First-principles data

orthorhombic HfTaNbC₂ (Imm2) (ε_biax = -2% in the (001) plane) was studied in DFT-HSE06, where its DOS near EF (about ±0.2 eV) equals 0.219 states/eV per atom, its E_strain equals 20.03 meV atom⁻¹ and its average in-plane normal stress (+ tensile, − compressive) equals -11.94 GPa.
Within DFT-r2SCAN, tetragonal ZnGa₂SnN₄ (I4̄) is found to have a heat of formation of -0.36 eV per atom.
Within DFT-r2SCAN, CuGeAs2 (I-42d) is found to have a cell volume per atom of 21.2 Å^3/atom.
Within DFT-r2SCAN, monoclinic NaNb₃O₈ (C2/c) is found to have a computed lowest direct band-gap energy E_dir of 3.426 eV.
Within TM, hexagonal BaRh₃B₂ (P6/mmm) is found to have a DOS near EF (about ±0.2 eV) of 0.314 states/eV per atom.
Within SOGGA, cubic PtCd₂ (Fm3̄m) is found to have a lowest ω_opt(Γ) (< 0 if imaginary) of 129.8 1/cm.
Within DFT-HSE06, double perovskite Ba₂ScNbO₆ (at 4 GPa) is found to have a computed lowest direct band-gap energy E_dir of 4.250 eV.
Within DFT-r2SCAN, rhombohedral Mo₂O₃ (R3̄c) (+1% strain applied along the [112̄0] axis) is found to have a cell volume per atom of 10.5 Å^3/atom.
In4As3Sb (R3m) (-1.5% biaxial strain in the (0001) plane, other dimensions held) was studied in N12, where its computed energy gap equals 0.00 eV.
Within DFT-HSE06, cubic YScF₆ (Fm3̄m) is found to have a cell volume per atom of 18.5 Å^3/atom.
tetragonal GaGe₂P (I4̄2d) was studied in PET-OMat-S (machine-learned potential), where its elastic constant C44 equals 49.26 GPa, its ν (Hill average) equals 0.225, its empirical-model Hv equals 6.020 GPa, its isotropic aggregate VP equals 4.986 km s⁻¹, its aggregate shear-wave velocity VS equals 2.971 km s⁻¹ and its elastic-constant Debye temperature TD equals 346.3 K.
monoclinic CdAl₂GeSbAs₃ (Cm) was studied in DFT-PBEsol, where its heat of formation equals -0.17 eV per atom.
trigonal Ti₄S₂Se₅Te (P3m1) was studied in PET-OMAD-S (machine-learned potential) (remark: doubtful: it includes the strain energy of another functional's geometry), where its heat of formation equals -1.14 eV per atom.
Within SCAN, CaYGaSi (Amm2) (remark: doubtful) is found to have a mean magnitude of the group velocity on the Fermi surface of 2.882 10⁵ m/s.
Within DFT-HSE06, TiMo7 (P4/mmm) is found to have a cell volume per atom of 15.4 Å^3/atom.
Within DFT-PBEsol, tetragonal Sc₂ZrZn₃ (P4/mmm) is found to have a basal-plane ρλ of 14.77 10⁻¹⁶ Ω m², a ρ0 × λ (∥ c) of 18.12 10⁻¹⁶ Ω m², a ν (Hill average) of 0.287, an isotropic aggregate VP of 5.154 km s⁻¹, an aggregate shear-wave velocity VS of 2.814 km s⁻¹ and an elastic-constant Debye temperature TD of 357.2 K.